DFT results

crystal & space group & case & theory & remark & result \\
\hline
ScInN2 & R-3m & neutral In vacancy, 28-atom cell & LDA & doubtful & net spin magnetisation per cell 0.291 Bohr magnetons; max. atomic spin moment ms 0.051 Bohr magnetons \\
tetragonal SnZrSr₂O₆ & #87 & substitutional nitrogen on the oxygen site (N_{O}) (6-fold site), N doping level: 8.33% & PBEsol & - & net spin magnetisation per cell 1.001 Bohr magnetons; max. atomic spin moment ms 0.485 Bohr magnetons \\
cubic BZO & - & neutral zirconium-site vacancy (V_{Zr}), supercell size: 40 atoms & PBE & doubtful: the moment doesn't fit the electron count, so bands are partly filled on this k-mesh & net spin magnetisation per cell 3.333 Bohr magnetons; max. atomic spin moment ms 0.280 Bohr magnetons \\
GaSe & - & Si substituting for Ga in a sheet, under +2% of biaxial strain in its plane, 1 in 18 & PBEsol & doubtful & net spin magnetisation per cell 0.496 Bohr magnetons; max. atomic spin moment ms 0.027 Bohr magnetons \\
orthorhombic ordered Mg₀.₁₂₅Zn₀.₈₇₅O & #38 & substitutional silver on the zinc site (Ag_{Zn}) (site 3 of 4), substituted fraction x = 1/14 & r²SCAN+D3(BJ)-ATM & - & net spin magnetisation per cell 1 Bohr magnetons; max. atomic spin moment ms 0.276 Bohr magnetons \\
trigonal HfSiC₂ & #156 & neutral hafnium-site vacancy (V_{Hf}) (site 1 of 3), supercell size: 36 atoms & PBE & doubtful: the moment doesn't fit the electron count, so bands are partly filled on this k-mesh & net spin magnetisation per cell 1 Bohr magnetons; max. atomic spin moment ms 0.836 Bohr magnetons \\
tetragonal ZnCa₄O₅ & #87 & substitutional gallium on the calcium site (Ga_{Ca}), Ga doping level: 8.33% & PBE+D3(BJ) & - & net spin magnetisation per cell 0.926 Bohr magnetons; max. atomic spin moment ms 0.231 Bohr magnetons \\
filled skutterudite Fe₄LaSb₁₂ & - & substitutional cobalt on the iron site (Co_{Fe}), Co doping level: 25% & PBE & - & net spin magnetisation per cell 0.000 Bohr magnetons; max. atomic spin moment ms 0.000 Bohr magnetons \\
trigonal ordered In₀.₅Ga₀.₅Se & #164 & substitutional lead on the indium site (Pb_{In}), biaxial ε∥ = -1.2% on (0001), 12.5% Pb & PBE+D3(BJ) & doubtful: the moment doesn't fit the electron count, so bands are partly filled on this k-mesh & net spin magnetisation per cell 0.707 Bohr magnetons; max. atomic spin moment ms 0.105 Bohr magnetons \\
cubic ZrRbCsCl₆ & #216 & neutral cesium-site vacancy (V_{Cs}), supercell size: 36 atoms & PBEsol & - & net spin magnetisation per cell 0.957 Bohr magnetons; max. atomic spin moment ms 0.044 Bohr magnetons \\
L12 Pt₃Ni & #221 & substitutional manganese on the nickel site (Mn_{Ni}), substituted fraction x = 1/8 & PBEsol & doubtful & net spin magnetisation per cell 11.51 Bohr magnetons \\
tetragonal LuNaO₂ & #141 & substitutional lead on the sodium site (Pb_{Na}), substituted fraction x = 1/8 & PBE & - & net spin magnetisation per cell 0.997 Bohr magnetons; max. atomic spin moment ms 0.261 Bohr magnetons \\